Simulation summary

Compound; System; Method; Remark; Binding energy (positive if bound) relative to a free H atom and a free F atom (charge +2 before and after) [eV]; Binding energy (positive if bound) relative to a free H atom and a free F atom (Fermi level at the VBM of amorphous InGaZnO4) [eV]; Binding energy (positive if bound) relative to a free H atom and a free F atom (Fermi level at mid-gap of amorphous InGaZnO4) [eV]; Binding energy (positive if bound) relative to a free H atom and a free F atom (Fermi level at the CBM of amorphous InGaZnO4) [eV]
O vacancy with added H and F near the a-SiO₂/a-InGaZnO₄ interface; in the amorphous InGaZnO₄, 0.8 Å away from interface 1; HSE06; "one site in one model; a lower structure may be missing; not checked against measurements"; 8.03; 8.03; 8.03; 8.03